TiN(001)/amorphous HfO₂/TiN(001) with an excess of 5.2 O atoms nm⁻², O atom (bonded to 3 Hf at 2.04 to 2.18 Å; 2.5 Å from the defect's centre; 4.4 Å into the amorphous HfO2 from the electrode's outer plane) at interstitial O (4.3 Å into the amorphous HfO2 from the electrode's outer plane) in a stack | PBEsol ΔSCF on r2SCAN geometries (remark: atoms' shifts narrowly missed their lab check; one small model of the interface; the stack has a lower, rebuilt form; includes a wider rearrangement of the stack; atoms move off their sites; the oxide's binding energies are probably too high) | XPS binding energy of O 1s with respect to the Fermi level, calibrated to a single experimental line 529.87 eV
Mo(110) (clean surface), Sn atom (in C4H12N2Sn; bonded to 2 N, and to 4 Mo of the surface) of reacted Sn(NMe2)4 (split into C4H12N2Sn (on Mo) and 2 × C2H6N (on Mo)), coverage 0.89 per nm² | PBEsol ΔSCF on r2SCAN+rVV10 geometries (remark: not checked against measurements; other products may be lower) | core-level Sn 3d5/2 binding-energy shift (relative to Sn bonded to 4 N in gaseous Sn(NMe2)4, after adding the adsorbate-free surface's work function) -1.47 eV
hexagonal Os (space group P6₃/mmc), free-standing (101̄0) nanofilm (thickness 0.47 nm), 4 atomic layers, both faces Os-terminated and cut 0.79 Å above the next layer, 300 K, current along [1-210] | r2SCAN meta-GGA (remark: not checked against measurements) | ballistic-limit G/W (chemical potential shift Δμ = -0.2 eV) 8.42 G₀/nm | ballistic-limit G/W (chemical potential shift Δμ = -0.1 eV) 8.37 G₀/nm | ballistic-limit G/W (chemical potential shift Δμ = +0.1 eV) 9.12 G₀/nm | ballistic-limit G/W (chemical potential shift Δμ = +0.2 eV) 8.65 G₀/nm
two-atom system of uncharged Xe and Tl in free space, lowest electronic state found, relative to the separate atoms | scalar-relativistic ωB97M-V (remark: not checked against measurements) | V(r = 0.4 Å) 9229.1 eV | V(r = 0.45 Å) 6487.0 eV | V(r = 0.5 Å) 4720.1 eV | V(r = 0.6 Å) 2655.7 eV | V(r = 0.7 Å) 1550.0 eV | V(r = 0.8 Å) 950.6 eV
bare β-Si3N4(0001), C atom (bonded to H, 2 C and Ru; one of 8 alike) of intact adsorbed RuCp2, coverage 0.67 per nm² | r2SCAN ΔSCF on r2SCAN+rVV10 geometries (remark: its lab check passed, but had no case like this; the surface is metastable, as it has a lower form; partly dissociated, with a bond stretched by over 18%) | C 1s BE (vs. E_vac of the adsorbate-free surface, one-point calibration to experiment) 291.41 eV
amorphous SiO2 with 4.1 OH per nm², reaction Ru(chd)(CO)3 → Ru(chd)(CO)2* + CO (Ru(chd)(CO)3 = tricarbonyl(1,3-cyclohexadiene)ruthenium) at a full inhibitor layer of butylphosphonic acid (bound by BuPO3H2 + OH* → PC4H10O3* + H2O; 3.4 per nm²), less one molecule per cell,, 1.45 nm² cell | optB88-vdW//r2SCAN+rVV10 (remark: not checked against measurements; from a constrained structure, not a true saddle; one patch of a glass that a learned potential made; the slab has a lower form) | saddle-point energy relative to the isolated reactants 0.91 eV | activation energy from the adsorbed state 2.02 eV | ΔETS = ETS(with inhibitor) − ETS(without inhibitor), best site on each surface 0.33 eV
bare Ru(0001) slab, reaction EtOH → OEt* + H* (by O-H scission; EtOH = ethanol), 1.01 nm² cell | RPBE//r2SCAN+rVV10 (remark: not checked against measurements) | ΔE_rxn (separated reactants → adsorbed products) -0.48 eV
bare non-crystalline InGaZnO₄, C atom (bonded to 2 H, N and C) of intact adsorbed (3-dimethylaminopropyl)dimethylindium, coverage 0.86 per nm² | r2SCAN+rVV10 (remark: one small patch, and a learned potential made the glass; partly dissociated, with a bond stretched by over 18%; at best metastable, as a reacted form is lower) | shortest C–H bond length 1.09 angstrom | longest C–H bond 1.10 angstrom | bond length d(C-N) 1.49 angstrom | length of the C–C bond 1.52 angstrom | perpendicular height above the outermost heavy atom of the adsorbate-free substrate 2.1 angstrom
one Rh atom on free-standing pristine hexagonal bilayer SiO2 | RPBE on r2SCAN+rVV10 geometries (remark: not checked against measurements) | activation energy for penetration of the sheet from the site where it lands 0.22 eV | through-sheet diffusion barrier from the deepest site 0.17 eV
amorphous In-Ga-Zn-O (In:Ga:Zn = 2:1:1), Ga atom (with a share of the trapped electrons; neighbours O at 1.88, 1.92 and 1.99 Å; nearest metal Zn at 2.55 Å; 1.58 Å from the defect) at an O vacancy holding one H (charge -1; as H on metal; the missing O was bonded to 1 Ga and 2 Zn; nearest metals Zn at 1.6 Å, Ga at 1.6 Å, Zn at 2.2 Å, Zn at 2.6 Å and In at 3.3 Å) | r2SCAN meta-GGA (remark: such values missed their lab check; a learned potential made the glass; the structure isn't a minimum in HSE06; it may ionize in a larger cell; metals trap two of the electrons, and in HSE06 such forms are almost never as stable as charge +1) | ⁷¹Ga quadrupolar coupling constant C_Q -19.1 MHz | EFG asymmetry parameter η 0.83
amorphous Sn-Zn oxide (Sn:Zn = 1:2) | r2SCAN meta-GGA (remark: a learned potential made the glass; not checked against measurements) | mean conduction-band effective mass 0.227 m₀ | high-frequency dielectric constant 4.22 | density 5.98 g/cm³
cubic Cu (space group Fm3̄m), substitutional La dopant | LAK + defect scattering theory | specific residual resistivity (dilute limit) 12.4 μΩ cm per at.%
polar orthorhombic (Pca21) HfO₂ with Al on 6.25% of the cation sites and compensating vacancies on 1.56% of the O sites, (111) film at -1% biaxial strain, one quasi-random Hf30Al2O63 cell, uniform polarization reversal with the polar and spacer layers swapping roles | HSE06 on r2SCAN+rVV10 geometries (remark: another path to the same state is lower) | theoretical VBM–CBM gap (at the transition state) 5.50 eV
gaseous SnCl2(OSiMe3), name: dichloro(trimethylsiloxo)tin | ωB97M-V//ωB97X-D3(BJ) (remark: not checked against measurements) | adiabatic IP (cation undergoes rearrangement) 6.69 eV
orthorhombic Pd₂YSi (space group Pnma), r2SCAN structure, axes c < b < a | PBEsol + Boltzmann transport with a constant mean free path (remark: not checked against measurements) | transverse orbital magnetoresistance Δρ/ρ at Bλ = 100 T nm (averaged over three axes) 2.4 % | transverse orbital magnetoresistance Δρ/ρ at Bλ = 1000 T nm (averaged over three axes) 64 % | longitudinal orbital MR ratio [ρ(B) − ρ(0)]/ρ(0) at Bℓ = 100 T nm, three-axis mean 1.0 % | longitudinal orbital MR ratio [ρ(B) − ρ(0)]/ρ(0) at Bℓ = 1000 T nm, three-axis mean 18 %
SiHCl3 adsorbed on Si-terminated tetragonal MoSi2(112) | r2SCAN+rVV10//rev-vdW-DF2 (remark: the same calculation in rev-vdW-DF2 missed its lab check on binding energies) | harmonic-oscillator adsorption free energy at 10 Pa, 200 °C 0.78 eV | harmonic-oscillator adsorption free energy at 10 Pa, 300 °C 1.01 eV | harmonic-oscillator adsorption free energy at 10 Pa, 400 °C 1.24 eV
adsorbed AlH₂Cl on Ir(111) | detailed balance with unit sticking on r2SCAN+rVV10//rev-vdW-DF2 (remark: the same calculation in rev-vdW-DF2 missed its lab check on binding energies; a bond is so stretched that an adsorbate may be little more than its pieces) | log10(k_des/s⁻¹) at 200 °C -33.0 | log10(k_des/s⁻¹) at 300 °C -24.4 | log10(k_des/s⁻¹) at 400 °C -18.3
amorphous TiO₂ surface bearing 4.1 OH groups per nm², pyridine adsorbed, 1.46 nm² cell | transition-state theory on r2SCAN+rVV10 (remark: not checked against measurements; one patch of a glass that a learned potential made) | Arrhenius activation energy for molecular desorption (250 °C) 1.25 eV | base-10 logarithm of the Arrhenius A factor for non-dissociative desorption in s⁻¹ at 250 °C 17.1 | log10 k_des (k_des in s⁻¹) for desorption of the intact molecule at 150 °C 2.1 | log10 k_des (k_des in s⁻¹) for desorption of the intact molecule at 250 °C 5.0 | log10 k_des (k_des in s⁻¹) for desorption of the intact molecule at 350 °C 6.9 | log10 k_des (k_des in s⁻¹) for desorption of the intact molecule at 450 °C 8.3
reaction Ta(N(CH3)2)4(NH2)* + H* → Ta(N(CH3)2)3(NH2)* + HN(CH3)2* on N-terminated ε-TaN(10-11) | rev-vdW-DF2 (remark: this method puts whole depositions too far uphill) | ΔE_rxn (species adsorbed separately) -1.45 eV
the gas-phase ligand exchange TaCl5 + SiH2Cl2 → TaHCl4 + SiHCl3 | ωB97M-V//ωB97X-D3(BJ) (remark: not checked against measurements) | 298 K activation enthalpy for the singlet channel measured from the separated-reactant asymptote 66.3 kJ mol⁻¹
the aqueous cleavage of the Si-F bond of SiH2(SiH3)-F (a cluster model of silicon after a halogen's etch) by OH⁻, 3 further explicit waters, etchant at 1 mol/L, associative path | ωB97M-V/SMD//B3LYP-D4 (remark: this method missed its lab check) | ΔG(separated reactants → reactant complex) at 25 °C 34.5 kJ mol⁻¹ | ΔGIM relative to the sum of the isolated reactants (adduct intermediate, T = 25 °C) -21.7 kJ mol⁻¹ | Gibbs energy at 25 °C of the second transition state, where the silicon–fluorine bond breaks, referenced to infinitely separated reactants -15.8 kJ mol⁻¹ | ΔG of the product complex vs. separated reactants (25 °C) -31.7 kJ mol⁻¹
cubic GaSb (space group F4̄3m), zirconium on a gallium site at a coherent twin boundary (CTB) on (111), a rotation twin, charge +1 | r2SCAN meta-GGA | Q_Bader(Zr), site nearest the fault plane 1.54 e | d_min(Zr–X) at the site nearest the fault plane, X = any neighboring atom 2.797 angstrom | Bader charge of Zr far from the fault 1.55 e | distance between Zr and its closest neighboring atom, far from the fault 2.808 angstrom
single hydrogen atom on a perfect, unsupported monolayer of hexagonal BN, where it lands | RPBE-D3(0) on r2SCAN+rVV10 geometries | total magnetic moment μ_tot (spin contribution) 1 Bohr magnetons
zinc-blende ZnTe, Cr atom occupying a Zn lattice site | r2SCAN+rVV10 | chromium Bader net charge at a total defect charge of +1 0.99 e | chromium Bader net charge at a total defect charge of 0 0.91 e | chromium Bader net charge at a total defect charge of -1 0.69 e
aqueous [HfF4(H2O)2], octahedral, singlet | ωB97M-V/SMD//B3LYP-D4 with 12 explicit outer waters | combined IAO charge of all outer-sphere H2O molecules 0.27 e
clean (1̄11) face of HfO₂ in the monoclinic phase, surface O atom (bonded to 2 Hf, and to Si of the adsorbate; 0.1 Å above the adsorbate-free surface's top heavy atom) beside reacted SiF4 (split into F3Si (on Hf and O) and F (on Hf)), coverage 0.76 per nm² | HSE06 ΔSCF on r2SCAN+rVV10 geometries (remark: its lab check passed, but had no case like this; other products may be lower) | O 1s BE (vs. E_vac of the adsorbate-free surface, one-point calibration to experiment) 537.36 eV | oxygen 1s core-electron binding energy shift (ΔCEBE) from the same level in the substrate 1.87 eV
Si₃N₄ with an overlayer of SiO₂, O atom (bonded to 2 Si at 1.62 Å with an angle of 124°; 5.5 Å into the amorphous SiO2 from the interface) in a stack | r2SCAN ΔSCF on HSE06 geometries (remark: atoms' shifts narrowly missed their lab check; one small model of the interface) | O 1s core-electron binding energy shift (ΔCEBE), with the a-SiO₂ interior average set to zero 0.02 eV
4L-WSe₂ in the AbA/BaB/AbA/BaB stacking configuration, sites lettered from the bottom, anions in capitals | HSE06 on r2SCAN+rVV10 geometries (remark: not checked against measurements) | ΔV (electrostatic potential averaged over atomic sites, layer 2 − layer 1, counted from the bottom) 7.6 mV | ΔV (electrostatic potential averaged over atomic sites, layer 3 − layer 2, counted from the bottom) 0.0 mV | ΔV (electrostatic potential averaged over atomic sites, layer 4 − layer 3, counted from the bottom) -7.6 mV
gas-phase dissociative electron attachment e⁻ + AlH2(OtBu) → AlH(OtBu)⁻ + H | r2SCAN-D4//ωB97X-D3(BJ) (remark: not checked against measurements) | thermochemical onset at 0 K 2.41 eV
Al(CH₃CH(CH₂)CH₃)F* → Al(CH₃CH(CH₂)CH₃)* + F* on Al-terminated RuAl(100) | RPBE//rev-vdW-DF2 | activation energy (Ea) relative to the adsorbed reactant state 0.85 eV
hydroxylated monoclinic ZrO2(001), with 7.5 bridging OH per nm², Cl atom (in Cl3Hf; bonded to Hf, and to Zr of the surface; accepting an H bond from O) of the adsorbed product of the step O-H* + HfCl4 → O-HfCl3* + HCl, coverage 0.93 per nm² | HSE06 ΔSCF on r2SCAN+rVV10 geometries (remark: not checked against measurements; the product may have lower forms) | Cl 2p3/2 CLS vs. Hf-bonded Cl in gas-phase HfCl₄ -2.10 eV
amorphous In-Ga-Zn-O (In:Ga:Zn = 3:2:1), O atom (bonded to 3 In and 1 Ga at 1.92 to 2.44 Å), defect-free, quenched sample 1 | r2SCAN with semicore states (remark: such values missed their lab check; a learned potential made the glass) | nuclear quadrupole coupling constant C_Q of ¹⁷O 3.17 MHz